A Zn atom (bonded to 3 O and 1 H; to 4 O without the defect; 2.03 Å from the defect) at an O vacancy holding one H (charge +1; as H on metal; the missing O was bonded to 1 Ga and 3 Zn; nearest metals Ga at 1.8 Å, Zn at 2.0 Å, Zn at 2.3 Å, Zn at 2.8 Å and Ga at 3.4 Å) in amorphous In-Ga-Zn-O (In:Ga:Zn = 1:3:6) was studied in r²SCAN (remark: not checked against measurements; a learned potential made the glass; without the cell's charged background, about 0.2 eV higher per unit of positive charge; with the core hole its sign may differ), where its initial-state Zn 1s core-level binding energy shift relative to the Zn average in the defect-free film equals 0.66 eV and its Zn 1s binding energy shift in the initial-state approximation, relative to the same atom without the defect equals 0.68 eV. Within r²SCAN+rVV10//rev-vdW-DF2, SiH3CH3 adsorbed on Si-terminated NiSi2(111) precovered with 5.2 CH3 per nm² (1.15 nm² cell) (remark: the same calculation in rev-vdW-DF2 missed its lab check on clean surfaces) is found to have a surface binding energy of the adsorbate, Eb (negative if bound) of -0.30 eV and a coverage-induced change in adsorption energy from the clean surface (positive if weaker) of -0.02 eV. Within r²SCAN, an O atom (bonded to 2 Ga and 1 Zn; 2.74 Å from the defect) at interstitial H (charge -1; as a hydroxyl; nearest metals Ga at 2.5 Å, Ga at 2.5 Å, Ga at 2.5 Å, Zn at 2.6 Å and Ga at 3.2 Å) in amorphous oxide of Ga and Zn in the atomic ratio 5:1 (remark: such values missed their lab check; a learned potential made the glass; metals trap two of the electrons) is found to have a ¹⁷O C_Q of 5.41 MHz and a ηQ of 0.75. fluorine interstitial defect in amorphous In-Ga-Zn oxide of metal composition In:Ga:Zn = 1:2:1 (EF = E_CBM, μ = ½E(F2)) was studied in HISS (remark: a learned potential made the glass; not checked against measurements), where its std. dev. of formation energy over sites, q = -1 equals 0.23 eV. Within harmonic transition-state theory on RPBE//rev-vdW-DF2, the reaction AlH(Cp)* → AlH* + (Cp)* on Al-terminated NiAl(100) (remark: the barrier may be far too high, as the path may not begin at the reactant's lowest pose; no saddle, as the path falls straight to the products) is found to have a log10 of the reverse rate constant in s⁻¹ at 300 °C, per site at unit coverages of 0.5. A loss peak (mostly the Si-H stretch of SiH bonded to three Si) in the infrared difference spectrum (after less before, reacting groups only, field normal to the surface, 20 cm-1 line width) of the step O-H* + O-MoO2Cl* → (O)2MoO2* + HCl (earlier: MoO2Cl2 binds at O-H and loses Cl as HCl) on fully passivated Si(100)-2×1 with one OH on each dimer atom along one side of the row and one H on each along the other (1.2 nm² supercell) was studied in r²SCAN+rVV10 (remark: the product may have lower forms), where its ν̃_harm equals 2158 cm^-1. Within HSE06, Fe on Si's site in Si2CN4 (Aea2) (remark: less sure for a partly filled d or f shell; a charge may not be stable; the host's gap may be too narrow; this method missed its lab check) is found to have a (0/+1) charge transition level above the VBM of 0.07 eV and a (0/+1) charge transition level below the CBM of 5.72 eV. Within r²SCAN+rVV10, a loss peak (mostly the O-H stretch of OH bonded to Hf; the lower in wavenumber of 2 such) in the infrared difference spectrum (after less before, reacting groups only, field normal to the surface, 20 cm-1 line width) of the step Hf-O-H* + TiCl4 → Hf-O-TiCl3* + HCl (earlier: HfCl4 binds at O-H and loses Cl as HCl, then H2O replaces the grafted group's Cl with OH, releasing HCl (three times)) on (101)-oriented alpha-cristobalite SiO2 with 4.9 Q3 Si-OH surface sites per nm² (1.6 nm² supercell) (remark: not checked against measurements; the product may have lower forms) is found to have a decrease in IR intensity per cell (single-line equivalent, matched by peak height) of 16 km/mol. Within r²SCAN, ZnO (P63mc) with Sr on 1.39% of the Zn sites (5.9×10²⁰ cm⁻³) (periodic array of neutral dopants, at the undoped r2SCAN lattice, no spin-orbit coupling) (remark: not checked against measurements) is found to have a conduction band velocity normalized to the undoped band's at the level one electron per dopant would reach (corrected for the dopant array's band folding) of 1, a Bloch character of the unfolded conduction band at the filling level for one electron per dopant atom of 97 %, a proportion of conduction-band wavefunction weight on Sr sites at EF assuming one electron per dopant of 0.2 % and a pre-doping CB weight on the replaced atom at EF for 1 e⁻ per dopant of 0.6 %. rupture of the In–P bond of In(OH)2(H2O)-PH2 (a molecular model of InP) on attack by acetic acid in water (microsolvated by 3 extra waters, 1 mol/L etchant, metal binds the entering ligand first) was studied in r²SCAN-D4/SMD//B3LYP-D4 (remark: this method missed its lab check; includes the metal's uptake of water; the metal may hold too few waters), where its ΔGRC relative to isolated reactants (T = 25 °C) equals -30.1 kJ/mol, its ΔG_TS1 relative to the sum of the isolated reactants (In–O bond making, T = 25 °C) equals -17.5 kJ/mol, its Gibbs free energy of the first intermediate (bond intact, new non-water ligand on the metal) relative to the separated reactants at 25 °C equals -43.5 kJ/mol, its Gibbs energy at 25 °C of the second transition state, where the indium–oxygen bond forms, referenced to infinitely separated reactants equals -43.2 kJ/mol, its G_rel of intermediate 2 after coordination of a new non-water ligand to the metal and before bond cleavage (25 °C, reference: separated reactants) equals -53.3 kJ/mol and its TS3 free energy referenced to the free reactants (H transfer, 25 °C) equals 27.2 kJ/mol. Within r²SCAN, a Ga atom (bonded to 5 O; 2.90 Å from the defect) at an O vacancy holding one H (charge -1; as H on metal; the missing O was bonded to 2 Ga and 1 Zn; nearest metals Zn at 1.6 Å, Ga at 1.7 Å, Ga at 1.9 Å, Ga at 3.2 Å and Ga at 3.2 Å) in amorphous In-Ga-Zn oxide (In:Ga:Zn = 1:4:1) (remark: not checked against measurements; a learned potential made the glass; metals trap two of the electrons, and in HSE06 such forms are almost never as stable as charge +1; without the cell's charged background, about 0.2 eV higher per unit of positive charge; with the core hole its sign may differ) is found to have an initial-state Ga 1s core-level binding energy shift relative to the Ga average in the defect-free film of -0.62 eV and a Ga 1s binding energy shift in the initial-state approximation, relative to the same atom without the defect of -0.42 eV. Within r²SCAN molecular dynamics, the recoil ejection of F from the surface of (110) surface of aluminum, initially bare, with 4.4 fluorine atoms added per square nanometer (T = 0 K, cell area A = 0.90 nm², outward recoil ⊥ surface, outermost F bound to 1 surface Al) (remark: this method missed its lab check on differences between elements' cohesive energies; from the kinematics of one elastic head-on hit from behind, so not a sputtering threshold) is found to have a lowest helium-ion bombardment energy capable of producing the threshold recoil of 14.5 eV, a lowest neon-ion bombardment energy capable of producing the threshold recoil of 8.35 eV, a lowest argon-ion bombardment energy capable of producing the threshold recoil of 9.55 eV, a lowest krypton-ion bombardment energy capable of producing the threshold recoil of 13.8 eV, a lowest xenon-ion bombardment energy capable of producing the threshold recoil of 18.9 eV and an electron beam energy at the knock-on threshold of 67.7 keV. Within r²SCAN ΔSCF on r²SCAN+rVV10 geometries, an N atom (bonded to 2 C and Hf, and to Ta of the surface; N-C 1.47 Å, N-Hf 2.12 Å, N-surface Ta 2.35 Å) of intact adsorbed Hf(NMe2)4 on TaN(100) (cubic, clean, distorted) (θ = 0.65 nm⁻²) (remark: not checked against measurements; the thin slab distorts; the surface is metastable, as it has a lower form; the slab is probably too thin, so it may be 0.4 eV off) is found to have an initial-state contribution to ΔEB(N 1s), referred to the vacuum level by adding the adsorbate-free slab's work function, relative to the N site with one Hf and 2 C neighbors in Hf[N(CH3)2]4(g) of 2.22 eV. A surface Zr atom (bonded to 6 O, and to O of the adsorbate; 1.1 Å below the adsorbate-free surface's top heavy atom) beside reacted acetylacetone (enol) (split into C5H7O2 (on Zr) and H (on O)) on bare monoclinic ZrO2(001) (coverage 0.93 per nm²) was studied in HSE06 ΔSCF on r²SCAN+rVV10 geometries (remark: its lab check passed, but had no case like this; the surface is metastable, as it has a lower form; its calibration, in a metal, may not carry over; other products may be lower; less sure for a transition metal in a compound), where its Zr 3d5/2 core ionization energy (relative to the vacuum level of the surface with no adsorbate, calibrated using one experimental peak) equals 187.22 eV. Within r²SCAN, a near-interface V_O–F defect in the a-Al2O3/β-Ga2O3(-201) stack (in the amorphous Al2O3, 1.1 Å away from interface 1) (remark: one site in one model; a lower structure may be missing; not checked against measurements) is found to have a binding energy (positive if bound) relative to interstitial F 5.2 Å into the amorphous Al2O3 (Fermi level at the VBM of β-Ga2O3) of 3.86 eV. oxygen in-diffusion at W(100) (θ_O = 1.2 atoms/nm², lowest surface minimum → lowest subsurface minimum ≤ 2.15 Å deep) was studied in BEEF-vdW on rescaled rev-vdW-DF2 geometries (remark: the same calculation in rev-vdW-DF2 missed its lab check), where its overall energy barrier without zero-point correction equals 4.99 eV. the surface reaction SiF3N(CH3)2_ads → N(CH3)2_ads + SiF3_ads on Mo5Si3(110), Si termination was studied in RPBE//rev-vdW-DF2 (remark: DFT didn't follow the whole path; the reactant is unbound in this method, so this means little), where its transition-state energy relative to the adsorbed reactant equals 0.63 eV. Within transition-state theory on RPBE with r²SCAN+rVV10's prefactor, a single Ni adatom on Pt(111) under 1.5% of biaxial compression (remark: not checked against measurements) is found to have a rate constant k_hop(25 °C) per path, easiest direction of 6.9e+08 s⁻¹, a rate constant k_hop(100 °C) per path, easiest direction of 3.7e+09 s⁻¹, a rate constant k_hop(250 °C) per path, easiest direction of 2.5e+10 s⁻¹ and a rate constant k_hop(400 °C) per path, easiest direction of 7.4e+10 s⁻¹. Within r²SCAN on r²SCAN+rVV10 geometries, a surface Ga atom (bonded to 3 N, and to Cl of the adsorbate; 0.1 Å below the adsorbate-free surface's top heavy atom; Ga-N 1.82 to 1.94 Å, Ga-adsorbate Cl 2.31 Å; one of 2 alike) beside intact adsorbed Si2Cl6 on bare GaN(10-10) (coverage 1.01 per nm²) (remark: partly dissociated, with a bond stretched by over 18%; at best metastable, as a reacted form is lower) is found to have an initial-state Bader charge of Ga (no core hole) of 1.59 e, a final-state Bader charge of Ga, including the core-hole charge of 1.90 e and a spread of initial-state Ga 2p3/2 binding-energy shifts over like sites (maximum minus minimum) of 0.35 eV. An O atom (in CO2; bonded to C, and to 3 Ti of the surface) of reacted CO2 (turned into CHNO2 (with NH from the slab, on Ti)) on TiN(111), with a full layer of NH in the places of the next N (coverage 1.08 per nm²) was studied in PBEsol ΔSCF on r²SCAN+rVV10 geometries (remark: its lab check passed, but had no case like this; an idealized termination; other products may be lower), where its O 1s core-level binding energy (CLBE, Fermi-level reference, aligned to one measured peak) equals 531.68 eV. Within HSE06 band edges on the r²SCAN+rVV10 line-up, a shorted capacitor of tetragonal (P4mm) PbZr0.5Ti0.5O3 (001) between V(001) electrodes (17 cation planes thick, ending in PbO, ordered alloy, bcc V strained to fit the film, single domain) (remark: this method missed its lab check; the electrode is strained by up to 5.3%; an interface reacted) is found to have a Schottky barrier for electrons ΦBn (P away from the contact) of 1.21 eV, a conduction-band offset from the electrode Fermi level (P toward the interface) of 0.85 eV, a φBp at the interface where P points from the electrode into the film of 2.32 eV and a hole barrier Φh at the interface with positive bound polarization charge of 2.68 eV. Within HSE06 ΔSCF on r²SCAN geometries, the zirconium-vacancy pair (ZrGa–VGa) in β-Ga2O3 (charge -2, on the Ga site with 4 O at 1.84 to 1.87 Å, atom: Zr with 6 O at 2.05 to 2.09 Å, part of the defect) (remark: such values missed their lab check, which had only other elements) is found to have a Zr 3d binding energy minus that of zirconium substituting for gallium in charge state +1 of -1.76 eV. Within ωB97M-V/SMD//B3LYP-D4, the wet-etch step in which aqueous HF2⁻ breaks the Si-N bond of the SiCN cluster model SiF3-NHSi(CH3)3 (explicit solvation by 3 further H2O, 1 mol dm⁻³ etchant, by an associative mechanism) (remark: this method missed its lab check; ωB97M-V's Si-N barriers are far below those from measured etch rates) is found to have a contribution of the gas-phase electronic energy to Δ‡G at T = 25 °C of 23.8 kJ/mol, a solvation part of ΔG_act (continuum model, T = 25 °C) of 27.5 kJ/mol, a ZPE correction to the activation free energy at 25 °C of -13.6 kJ/mol, a thermal enthalpy term ΔH‡_therm of the Gibbs energy of activation at 25 °C of 3.2 kJ/mol and an entropy term (-TΔS) of the free energy barrier at 25 °C of -8.6 kJ/mol. Within HISS, a P vacancy with added O near the interface of Al2O3 on In-terminated InP(001) (2.0 Å into the InP from interface 1, the upper cation-terminated (001) face of InP against Al2O3) (remark: one site in one model; a metastable level in HSE06; includes a wider rearrangement of the stack; the same calculation in HSE06 missed its lab check) is found to have a thermodynamic charge-state transition energy (+1/0) from the valence band top of InP of 1.51 eV and a thermodynamic charge-state transition energy (0/-1) from the valence band top of InP of 1.06 eV. Within optB86b-vdW on r²SCAN geometries, Fe migration by the vacancy mechanism in RuTi (Pm-3m) (on Ru's site, paired with a vacancy of Ru) (remark: not checked against measurements) is found to have an impurity–vacancy binding energy (positive if attractive) of 0.07 eV. Within r²SCAN+rVV10//rev-vdW-DF2, the elementary step SiH3N(CH3)2* → SiH2N(CH3)2* + H* on the Si termination of Mo3Si(110) at 7.4 nm⁻² Br precoverage (1.35 nm² surface supercell) (remark: the same calculation in rev-vdW-DF2 missed its lab check on clean surfaces' barriers; getting through the layer probably has a higher barrier; it binds differently on the clean surface) is found to have an ETS(covered) − ETS(clean), both relative to the gas phase of 2.72 eV. Within LAK on r²SCAN geometries, a Zn atom (bonded to 4 O; 3.11 Å from the defect) at an O vacancy holding one H (charge -1; as H on metal; the missing O was bonded to 1 In and 2 Zn; nearest metals Zn at 1.7 Å, In at 1.9 Å, Zn at 2.0 Å, Zn at 3.1 Å and Zn at 3.4 Å) in amorphous oxide of In and Zn in the atomic ratio 1:1 (remark: such values missed their lab check; a learned potential made the glass; it may ionize in a larger cell; metals trap two of the electrons, and in HSE06 such forms are almost never as stable as charge +1) is found to have a C_Q(⁶⁷Zn) of 20.4 MHz. A molybdenum-on-indium substitution (MoIn) in bixbyite In2O3 (No. 206) (C2-symmetric In site, q = +2, 1 unpaired electron(s), no free-carrier scattering, 1×10²⁰ cm⁻³) was studied in HSE06 (partly with r²SCAN force constants) + T-matrix and Boltzmann transport (remark: the same calculation in r2SCAN missed its lab check on dopants that give free carriers; leaves out scattering by the defect's spin or reorientation), where its lattice thermal conductivity at 300 K with defect scattering from the mass difference only equals 12.7 W/m·K. Within HSE06 ΔSCF on r²SCAN+rVV10 geometries, a Cl atom (in BClH3N2; bonded to B; accepting an H bond from N) of the adsorbed product of the step N-BCl2* + N2H4 → N-BCl(NHNH2)* + HCl (earlier: BCl3 binds at N-H and loses Cl as HCl) on (0001) face of beta-Si3N4 bearing 6.0 NH2 and 6.0 NH species per square nanometre (θ = 0.67 nm⁻²) (remark: not checked against measurements; the product may have lower forms) is found to have a Cl 2p3/2 core-electron binding energy shift (ΔCEBE) relative to Cl bound to B in an isolated BCl3 molecule of -3.02 eV. Within G0W0@r²SCAN + r²SCAN relaxation energies, interstitial Pt in HfSiO4 (I41/amd) (remark: a lower state may be missing; spin-orbit coupling matters here, and is left out; less sure for a partly filled d or f shell; a charge may not be stable; the host's gap may be too narrow; not converged with the cell's size; not checked against measurements) is found to have a (+1/+2) charge transition level above the VBM of 3.09 eV and a (0/+1) charge transition level above the VBM of 3.25 eV. oxygen vacancy in amorphous In–Ga–Zn–O (In:Ga:Zn = 5:1:3) (simulation cell of 168 atoms, sample ID 2) was studied in HISS (remark: a learned potential made the glass; not checked against measurements), where its trap depth below EC of the (+2/0) level, with the energetically preferred site taken for each charge equals -0.36 eV. Within optB86b-vdW on r²SCAN geometries, a germanium-on-silicon substitution (GeSi) in hexagonal NbSi2 (No. 180) (remark: not checked against measurements) is found to have a Ge impurity formation energy, referenced to bulk Ge and bulk Si of 0.35 eV.